## elemental bismuth-V
PBEsol results
calculated band gap Eg: 0.00 eV
lab value: Bi (phase not stated): band gap = 0.8 eV (monolayer, planar honeycomb bonded to SiC(0001), topologically nontrivial gap)

## Mg2Hg4SSe5 (space group P3m1), -3% biaxial strain in the (0001) plane, other dimensions held
HSE06 results
calculated band gap Eg: 0.51 eV

## GaAl5As6 (space group Pmm2), +2.4% biaxial strain in the (001) plane, other dimensions held
HSE06@PBE results
calculated band gap Eg: 1.96 eV

## NaIn2Br3 (space group #71), ordered Immm structure
HSE06 results
calculated band gap Eg: 2.32 eV

## Fr2NaLiSe2 (space group P-4m2), +1.5% uniaxial strain along [100]
HSE06 results
calculated band gap Eg: 2.66 eV

## TiIr5 (space group #216), with the lattice vectors of TiCo5
HSE06 results
calculated band gap Eg: 0.00 eV

## WAs (space group #129)
HSE06 results
calculated band gap Eg: 0.00 eV

## GaAl3BP5 (space group R3m), +1% biaxial strain in the (10-10) plane
MS-B86bl results
calculated band gap Eg: 1.40 eV

## Sr3Pb5O8 (space group #107), with the lattice vectors of Ba3Pb5O8
DD-r²SCANH results
calculated band gap Eg: 2.93 eV

## CrRh6Sn (space group #123)
HSE06 results
calculated band gap Eg: 0.00 eV

## C13H11Br2N2Sb (space group #8)
PBEsol results
calculated band gap Eg: 1.95 eV

## CrB-type vanadium monoboride (space group #63), uniaxial ε_[100] = -2.25%, ε⊥ = 0
PBEsol results
calculated band gap Eg: 0.00 eV
lab value: unstrained VB (Cmcm): band gap = 0 eV (metallic, no gap)

## Ca2LaInS4 (space group #74), Imma atomic arrangement with 46% mixed pairs
vdW-DF-C09 results
calculated band gap Eg: 0.00 eV

## Mg5HgS4Se2 (space group #156), under biaxial strain of -3% in the (11-20) plane
LDA results
calculated band gap Eg: 1.09 eV

## ZrPd6Bi (space group P4/mmm)
rMS-RPBEl results
calculated band gap Eg: 0.00 eV

## MgTiAg4 (space group #65)
HSE12 results
calculated band gap Eg: 0.00 eV

## MnFe2Ni8 (space group #12), uniaxial ε_[100] = +3.6%, ε⊥ = 0
r2SCAN results
calculated band gap Eg: 0.00 eV

## ScY2GaN4 (space group #65)
HSE06 results
calculated band gap Eg: 1.68 eV

## Zr4GeSSe9 (space group #8)
HSE06+D3(BJ) results
calculated band gap Eg: 0.59 eV

## HfFe4Pt (space group #216), ↑↑ spin arrangement
r2SCAN results
calculated band gap Eg: 0.00 eV

## InC12, isolated sheet
PBEsol results
calculated band gap Eg: 0.00 eV

## NbTa2W5 (space group #6)
HSE03 results
calculated band gap Eg: 0.00 eV

## YSc3AlN5 (space group #44)
GW (G₀W₀@HSE06) results
calculated band gap Eg: 1.35 eV

## Ca4CdSn2 (space group #166), with the lattice vectors of Ca4ZnSn2
r2SCAN results
calculated band gap Eg: 0.00 eV